Simulation summary

* CdZn3O4 in Pmn21, Mg substituting for Cd, 1 in 4: LDA (remark: doubtful: it includes the strain energy of another functional's geometry) energy of substitution -3.47 eV
* cubic FePdRhZn(110) slab in F-43m, thickness t = 4.2 Å: PBEsol+SOC DOS near EF (about ±0.2 eV) 0.759 states/eV per atom, largest single-site spin moment (m_max) 3.222 Bohr magnetons, magnitude of the largest atomic orbital magnetic moment 0.074 Bohr magnetons
* orthorhombic Si6VW2 in C222, neutral vacant vanadium site, 36 atoms per supercell: HSE06 DOS near EF (about ±0.4 eV) 0.233 states/eV per atom
* FeIr2 in C2/m, (100) surface, 14.0 Å film: HSE12s (remark: not the ground state; doubtful: it includes the strain energy of another functional's geometry) surface energy σ 2.69 J/m2
* trigonal Ag3Al2Cu in P3m1, substitutional Zn on the Al site (site 2 of 2), 1 out of 8: HSE12s DOS near EF (about ±0.4 eV) 0.229 states/eV per atom
* orthorhombic Cu5Pt5Y2 in Pmmm: mBEEF DOS near EF (about ±0.4 eV) 0.388 states/eV per atom
* monoclinic Au3Pd8 in C2/m, substitutional Ag on the Au site (next to 12 Pd), 1 out of 9: GAM DOS near EF (about ±0.4 eV) 1.452 states/eV per atom
* PbS2, (010) film, about 10 Å thick, with Mn for the outermost Pb: r²SCAN E_vac − E_CBM 4.61 eV
* rhombohedral OTi12Zr6 in R-3m, neutral vacant Zr site, 38-atom supercell, elemental reference states: HSE06 (remark: doubtful: it includes the strain energy of another functional's geometry) E_form 2.65 eV
* monoclinic Hg2Te5Zn3(010) slab in Cm, thickness t = 4.4 Å: HSE06 IP 5.72 eV
* orthorhombic GeLa2Ni4P3 in Cmm2, substitutional As on the P site (site 3 of 3), 1 out of 9: LDA (remark: doubtful: it includes the strain energy of another functional's geometry) energy of substitution 0.40 eV
* rhombohedral CSe3Te4Y8 in R-3m: r²SCAN cell length a 8.252 Å, unit cell dimension c 20.93 Å
* cubic MnRu2Sn(110) slab in Fm-3m, thickness t = 4.3 Å: PBEsol+DMFT (remark: not the ground state) max. long-lived d moment (PM state) 3.802 Bohr magnetons, highest instantaneous on-site magnetic moment of the d electrons 3.928 Bohr magnetons
* SrVO3 in P21/m: MGGAC largest single-site spin moment (m_max) 1.013 Bohr magnetons
* Fr2TlAlF6 in Fm-3m, (110) surface, 12.9 Å film: GGA-PBEsol E_vac − E_CBM 2.02 eV
* orthorhombic CdCu2GeSe2Te2 in Fmm2, substitutional As on the Te site, 1 out of 8: r²SCAN DOS near EF (about ±0.4 eV) 0.275 states/eV per atom
* tetragonal AgCdCuS4Si in I-4, substitutional Au on the Cd site, 1 out of 4: r²SCAN cell length a 5.554 Å, unit cell dimension c 10.59 Å, doped-site bond distance d_avg, averaged over the 4 nearest neighbours 2.508 Å, relative change in mean atomic volume -0.705 %
* monoclinic Al3GaP2Sb2 in Cm: HSE06 calculated largest energy gap near the Fermi level 1.235 eV, calculated E_gap (HOMO-LUMO) 1.235 eV
* tetragonal Ag2HfZr(110) slab in P4mm, thickness t = 9.7 Å: WC (remark: doubtful: it includes the strain energy of another functional's geometry) surface energy σ 1.84 J/m2
* BaCaCoWO6 in F-43m: HSE03 largest single-site spin moment (m_max) 2.731 Bohr magnetons
* tetragonal CHf2N3Ti2 in P4/mmm, substitutional S on the C site, 1 out of 4: GGA-PBEsol energy of substitution 0.26 eV
* fcc Ir in Fm-3m, Na substituting for Ir, 1 in 27: r2SCAN+rVV10 DOS near EF (about ±0.4 eV) 0.918 states/eV per atom
* monoclinic Ge3Ir8Si in Pm: HSE06 calculated energy band gap 0.00 eV
* Cu3O2F2 in P21/c, (010) surface, 6.0 Å film: HSE06 E_vac − E_CBM 4.09 eV